1. pyridine adsorbed on graphite(0001), molecular adsorption, coverage 0.77 nm⁻²: r2SCAN+rVV10 deformation energy of the surface 0.00 eV, deformation energy of the adsorbate 0.00 eV, E_int between the deformed adsorbate and surface -0.49 eV, nonlocal dispersion contribution to the adsorption energy -0.34 eV
2. 4H-SiC, Pᵢ, dopant-favourable growth limit, μ_P − μ_P(elemental) = 0 eV: r2SCAN with HSE06 band edges (remark: a lower state may be missing; an unsure finite-size correction; not checked against measurements) defect formation energy ΔHD,q (q = +4, EF = EV) 5.06 eV
3. pristine GaN(101̄0), N atom (bonded to 3 H, and to Ga of the surface; donating an H bond to N) of intact adsorbed NH3, surface concentration Γ = 1.01 nm⁻²: PBEsol ΔSCF on r2SCAN+rVV10 geometries (remark: its lab check passed, but had no case like this) N 1s binding energy (referenced to the vacuum level of the adsorbate-free surface, calibrated to one measured line) 405.64 eV, ΔEB(N 1s) relative to the substrate line 3.56 eV
4. surface-hydroxylated m-HfO₂(1̄11) (2.3 OH_t and 2.3 OH_br per nm²), C atom (in C5CrO5; bonded to O and Cr; C-O 1.15 Å, C-Cr 1.84 Å) of the adsorbed product of the step Cr(CO)6 → Cr(CO)5* + CO, surface concentration Γ = 0.76 nm⁻²: PBEsol ΔSCF on r2SCAN+rVV10 geometries (remark: its lab check passed, but had no case like this; the product may have lower forms; less sure, as electrons probably drifted into a level that the hole pulls down) C 1s binding energy (referenced to the vacuum level of the adsorbate-free surface, calibrated to one measured line) 291.77 eV
5. the gas-phase protolysis Nb(NH2)Cl4 + NH3 → Nb(NH2)2Cl3 + HCl: CCSD(T)//ωB97X-D3(BJ) (remark: the same calculation in ωB97M-V missed its lab check on transition metals' reaction enthalpies) heat of reaction ΔH at 298 K 43.0 kJ mol⁻¹
6. homobilayer of antiparallel GaSe-type AlSe in the AbbA CbbC configuration, atomic planes listed from the bottom, A/B/C for anions and a/b/c for cations: HSE06 on r2SCAN+rVV10 geometries (remark: not checked against measurements) VBM energy at 0.21 of the way from Γ to K, with the vacuum level above the slab set to zero -6.094 eV, contribution of layer 1 from the bottom to the valence band maximum 50 %, contribution of layer 2 from the bottom to the valence band maximum 50 %, EC − E_vac (vacuum above, CBM at k = Γ + 0.92(M − Γ)) -3.721 eV, layer-projected weight of the conduction band minimum (CBM) on layer 1 from the bottom 50 %, layer-projected weight of the conduction band minimum (CBM) on layer 2 from the bottom 50 %
7. β-ZrF4(100) with one added ZrF4 unit, reaction Zr* + 4 F* + HI(g) → ZrF3I(g) + HF(g) at the added Zr atom (originally bonded to 6 F), 1.54 nm² cell: RPBE//r2SCAN+rVV10 (remark: r2SCAN+rVV10 missed its lab check on which materials etch) ΔE_rxn per atom removed (overall reaction) 0.15 eV
8. hydroxylated α-Al₂O₃(0001) surface (15.3 bridging OH nm⁻²), reaction (O)2AlEt* + H2O → (O)2Al(OH)* + C2H6 (co-reactant's ligand exchange; following O-H* + AlEt3 → O-AlEt2* + C2H6 and then O-H* + O-AlEt2* → (O)2AlEt* + C2H6; the grafted Al is bonded to two O and one OH of the surface), periodic surface cell, 1.37 nm²: transition-state theory on ωB97M-V//r2SCAN+rVV10 (remark: r2SCAN+rVV10 missed its lab check on barriers) log₁₀ of the rate of crossing the barrier from the gas, per free site, in s⁻¹, at p = 1 Torr and T = 100 °C -5.0, log₁₀ of the rate of crossing the barrier from the gas, per free site, in s⁻¹, at p = 1 Torr and T = 200 °C -3.3, log₁₀ of the rate of crossing the barrier from the gas, per free site, in s⁻¹, at p = 1 Torr and T = 300 °C -2.2, log₁₀ of the rate of crossing the barrier from the gas, per free site, in s⁻¹, at p = 1 Torr and T = 400 °C -1.5, log10 of the surface reaction rate constant in s⁻¹, starting from the adsorbed state, at 100 °C -2.0, log10 of the surface reaction rate constant in s⁻¹, starting from the adsorbed state, at 200 °C 1.2
9. amorphous oxide with a metal composition of In:Ga:Zn = 1:4:1, O atom (bonded to 1 In and 2 Ga; 3.28 Å from the defect) at an O vacancy holding one H (charge -1; as H on metal; the missing O was bonded to 3 Ga; nearest metals Ga at 1.6 Å, Ga at 1.7 Å, Ga at 2.1 Å, Ga at 3.4 Å and Ga at 3.5 Å): r2SCAN (remark: such values missed their lab check; a learned potential made the glass; metals trap two of the electrons, and in HSE06 such forms are almost never as stable as charge +1) nuclear quadrupole coupling constant C_Q of ¹⁷O 5.37 MHz, electric field gradient asymmetry parameter 0.23
10. gaseous PdCp(NH2), name: amido(cyclopentadienyl)palladium: ωB97M-V//ωB97X-D3(BJ) C 2p character of the added electron's orbital after structural rearrangement of the anion 54 %, Pd 4d character of the added electron's orbital after structural rearrangement of the anion 33 %, N 2p character of the added electron's orbital after structural rearrangement of the anion 11 %, root-mean-square (RMS) radius of the attached electron's orbital in the structurally rearranged anion 2.1 Å
11. BN (F-43m), C on B's site next to O on N's site, charge -1, spin 1/2, about Cs symmetry, nucleus: N with 3 B at 1.48 to 1.49 Å, 2.32 Å from the atom with the most spin: r2SCAN on HSE06 geometries ¹⁴N NQCC -2.61 MHz, atomic spin population (Voronoi partitioning) 0.076 electrons
12. Ca/Zr co-substituted AlN in the layered hexagonal phase, kept flat, with cation-site fractions of 16.7% and 16.7%, respectively, lattice-matched in plane to wurtzite (0001), biaxially strained by -2%, one SQS supercell (Al₃₂Ca₈Zr₈N₄₈): r2SCAN+rVV10 effective coordination number around N 3.0, mean bond length around N 1.867 Å
13. SiO2 on Si(110), O atom (bonded to 1 B at 1.36 Å and 1 Si at 1.62 Å with an angle of 130°; bonded to the added B; 5.2 Å into the amorphous SiO2 from the interface) at a Si dangling bond (backed by three O) with B in place of the Si (charge 0; 4.1 Å into the amorphous SiO2 from the interface) in a stack: PBEsol ΔSCF on HSE06 geometries (remark: atoms' shifts narrowly missed their lab check; one small model of the interface) O 1s core-level shift with respect to the mean binding energy in the interior of a-SiO₂ without the defect 0.12 eV, oxygen 1s chemical shift excluding final-state screening, referred to the average photoemission line inside the amorphous SiO₂ film without the defect 0.05 eV, final-state term in ΔEB(O 1s), taking the interior mean of the defect-free amorphous SiO₂ as zero 0.07 eV
14. α-cristobalite SiO2(101) with 4.9 single silanols per nm², band of the torsion of OH bonded to Si (mixed with the bend of SeH bonded to Hf; one mode per cell) at the reacting site after the step O-HfCl3* + H2Se → O-HfCl2(SeH)* + HCl (earlier: HfCl4 binds at O-H and loses Cl as HCl), 1.6 nm² cell: r2SCAN+rVV10 (remark: not checked against measurements; the product may have lower forms; less sure, as it couples to atoms that were held) IR intensity per cell from the dynamic dipole normal to the surface 0.0 km/mol
15. Si₂N₂O on (001)-oriented Si, N atom (bonded to 3 Si at 1.74 to 1.80 Å; 1.5 Å from the defect's centre; 4.6 Å into the amorphous Si2N2O from the interface) at an N vacancy (charge +1; 4.6 Å into the amorphous Si2N2O from the interface) in a stack: HSE06 (remark: one small model of the interface) IAO partial charge on N in the ground state -1.09 e
16. diamond cubic Si (Fd-3m), Au on Si's site next to interstitial Cr, charge 0, spin 3/2, about C3v symmetry, nucleus: Si with 4 Si at 2.32 to 2.35 Å, 4.83 Å from the atom with the most spin, mean of 3 alike: PBEsol on HSE06 geometries (remark: may be spin-contaminated; sensitive to the k-mesh) atomic spin population (Voronoi partitioning) 0.024 electrons
17. gaseous Mg(NEtMe)2, name: bis(ethylmethylamido)magnesium: ωB97M-V//ωB97X-D3(BJ) (remark: not checked against measurements) vertical ionisation energy (VIE) 7.19 eV, IP_ad 6.94 eV, adiabatic electron affinity Eea 0.17 eV, VDE (anion) 0.86 eV
18. amorphous In-Zn-O with In:Zn = 1:2, O atom (neighbours Zn at 2.01 Å (which has 5 O), Zn at 2.03 Å (4 O), Zn at 2.12 Å (4 O), In at 2.13 Å (6 O)), defect-free, melt-quenched sample 7, broadened by 1 eV, energy scale aligned to the experimental peak of ZnO: r2SCAN with half a core hole (remark: such values missed their lab check; a learned potential made the glass) leading-edge position of the O K-edge XAS at σ_abs = 0.25 Mb 531.94 eV, intensity-weighted mean energy of the O K-edge absorption (528–548 eV) 538.54 eV, oxygen K-edge absorption peak energy (1st of 3 peaks) 534.7 eV, E_peak (O K-edge XAS, 2nd of 3 peaks) 536.6 eV, O K-edge XAS peak energy E_peak (3rd of 3) 541.3 eV
19. a free-standing (001) film of 6 cation layers cut from β (C2/m) Ga2O3, indexed on a 12.2 × 3.0 × 5.8 Å cell, 2×1 cell, with 1 × (O replaced by 2 Cl) on each face per 37 Å² cell: one-shot HSE06 on r2SCAN+rVV10 orbitals and geometries (remark: not checked against measurements; the k-mesh can miss a band edge) electron affinity from the bulk CBM, averaged over both surfaces 5.19 eV
20. amorphous oxide with a metal composition of In:Ga:Zn = 2:3:1, Zn atom (bonded to 3 O and 1 H; to 4 O without the defect; 1.77 Å from the defect) at interstitial H (charge -1; as H on metal; nearest metals Ga at 1.7 Å, Zn at 1.8 Å, Ga at 2.7 Å, Ga at 3.1 Å and In at 3.2 Å): HSE06 on r2SCAN geometries (remark: such values missed their lab check; a learned potential made the glass; usually not the lowest form at this charge) ⁶⁷Zn quadrupole coupling C_Q (eQV_zz/h) 16.4 MHz
21. amorphous oxide with a metal composition of In:Ga:Zn = 2:1:1, random atom, in the absence of defects: HSE06 ΔSCF on r2SCAN geometries (remark: not checked against measurements; a learned potential made the glass) average In 3d binding energy shift of 16 sites with respect to the In average in the defect-free film -0.04 eV, XPS binding-energy shift of In 3d from the indium average in the defect-free film (lowest value among 16 sites) -0.62 eV, highest In 3d core-level shift among 16 sites, relative to the mean In 3d binding energy of the defect-free film 0.75 eV, 1σ spread of the In 3d core-level binding-energy shift over 16 sites 0.32 eV, In 3d core-level shift (CLS) averaged over the 7 sites with 5 O as bonded neighbours and referenced to the mean In binding energy in the defect-free film 0.09 eV, In 3d core-level shift (CLS) averaged over the 9 sites with 6 O as bonded neighbours and referenced to the mean In binding energy in the defect-free film -0.14 eV
22. amorphous Ga-Zn oxide (Ga:Zn = 1:2), O atom (bonded to 1 Ga and 3 Zn; 2.76 Å from the defect) at interstitial H (charge +1; as a hydroxyl; nearest metals Ga at 2.4 Å, Zn at 2.5 Å, Zn at 2.6 Å, Zn at 2.8 Å and Ga at 2.9 Å): r2SCAN (remark: such values missed their lab check; a learned potential made the glass; includes a lasting rearrangement of the glass) nuclear quadrupole coupling constant C_Q of ¹⁷O -3.19 MHz, electric field gradient asymmetry parameter 0.17
23. Ru (P6₃/mmc), ordered substitutional alloy with Li occupying 1/16 of the Ru sites, neutral Ru₁₅Li supercell, space group P6̄m2: PBEsol lattice constant a_avg expressed for the parent unit cell 2.687 Å, c_avg (host-cell basis) 4.233 Å
24. amorphous Ga-Zn-O with Ga:Zn = 1:1, 12 O atoms (those within 4 Å of the defect) at an O vacancy holding one H (charge +1; as H on metal; the missing O was bonded to 2 Ga and 1 Zn; nearest metals Ga at 1.8 Å, Zn at 2.0 Å, Ga at 3.1 Å, Ga at 3.5 Å and Zn at 3.6 Å): r2SCAN (remark: not checked against measurements; a learned potential made the glass; without the cell's charged background, about 0.2 eV higher per unit of positive charge) mean initial-state chemical shift in O 1s binding energy with respect to the same sites in the defect-free host 0.06 eV